Simulation summary

vdW-DF-C09 predicts that MgCr2O4 (space group Cmc21, no. 36) has a me* of 2.11 m_e.

DFT-PBE predicts that GaAl2N3 (space group P3m1, no. 156) (-1% (0001) biaxial strain) has a me* of 0.28 m_e.

WC predicts that rock-salt SrTe (space group Fm-3m) (-1.5% biaxial strain in the (001) plane) (remark: doubtful) has a me* of 0.33 m_e.

DFT-PBEsol predicts that BeCd2HgSe4 (space group Pm, no. 6) has a me* of 0.05 m_e.

DFT (LDA) predicts that YSc2Al2N5 (space group R3m, no. 160) (at 1.5 GPa) (remark: doubtful: the gap is so narrow that the bands may be inverted) has a me* of 0.31 m_e.

DFT-PBEsol gives MgCdIn4O8 (space group F-43m) (-2% uniaxial strain along [110]) a me* of 0.20 m_e.

PBE+D3(BJ) predicts that Mo2Se3Te (space group P-3m1) has a me* of 0.66 m_e.

DFT-PBEsol predicts that an atomically thin sheet of GeBi2Te4 has a me* of 0.10 m_e.

optB88-vdW gives SrH4O3 (space group Pmc21, no. 26) a me* of 0.48 m_e.

DFT-PBE gives Y2O3 (space group P21/m, no. 11) (-0.75% (010) biaxial strain) a me* of 0.98 m_e.

rev-vdW-DF2 gives SnGeO2 (space group Cmc21, no. 36) a me* of 0.42 m_e.

DFT-r2SCAN predicts that Al2AsSb (space group R3m, no. 160) has a me* of 0.13 m_e.

RPBE predicts that MgBi2TiO6 (space group R3) (+0.8% biaxial strain in the (0001) plane) has a me* of 0.93 m_e.

r2SCAN+rVV10 gives hexagonal LiZnSb (remark: doubtful) a me* of 0.14 m_e.

DFT (LDA) gives thortveitite-type Cd2As2O7 (space group C2/m) (+1.5% biaxial strain in the (001) plane) a me* of 0.25 m_e.

DFT (LDA) predicts that BaSrTi2O6 (space group P4/mmm, no. 123) (+2.4% (110) biaxial strain) has a me* of 0.56 m_e.

DFT-PBEsol predicts that Ga4PAs2Sb (space group Pmm2, no. 25) (remark: doubtful: the gap is so narrow that the bands may be inverted) has a me* of 0.03 m_e.

AM05 gives GaAl2Sb3 (space group Imm2) (-1% uniaxial strain along [010]) (remark: doubtful) a me* of 0.05 m_e.

DFT-PBEsol predicts that Pb2HfSnO6 (space group Pmm2, no. 25) (at the lattice parameters of Pb2TiSnO6) has a me* of 0.32 m_e.

DFT-PBE gives Ge2STe (space group Cm, no. 8) (-2% (100) biaxial strain) (remark: doubtful) a me* of 0.19 m_e.

DFT-r2SCAN gives Cu2HgSiTe4 (space group Aem2, no. 39) a me* of 0.06 m_e.

DFT-PBEsol gives CdZn4Se5 (space group I-4m2, no. 119) (-2% (100) biaxial strain) a me* of 0.09 m_e.

rev-vdW-DF2 gives HfSnO4 (space group P21/m, no. 11) (at the lattice parameters of HfTiO4) a me* of 0.48 m_e.

DFT-PBEsol gives ZrTi3O8 (space group Cm, no. 8) (remark: doubtful) a me* of 2.15 m_e.

DFT (LDA) gives SnPbI4 (space group P2/m, no. 10) a me* of 0.30 m_e.

PW91 gives Li2TaAsO6 (space group R3) (+2.4% biaxial strain in the (0001) plane) a me* of 0.68 m_e.

GLLB-SC gives Ga2PAs (space group Cm, no. 8) ([001] axis strained uniaxially by -1.6%) a me* of 0.17 m_e.

DFT-PBEsol gives Pb2HfTiO6 (space group P4/mmm) (at 6 GPa) (remark: doubtful) a me* of 0.71 m_e.

DFT-PBE predicts that AlBiFe2O6 (space group R3, no. 146) has a me* of 1.60 m_e.

r2SCAN+D3(BJ) gives ScHO2 (space group Cmc21) (remark: doubtful) a me* of 1.72 m_e.

DFT (LDA) gives Ga4AlSb5 (space group I-4m2, no. 119) a me* of 0.02 m_e.

DFT-PBEsol predicts that YLaAl2O6 (space group P21/c, no. 14) has a me* of 0.47 m_e.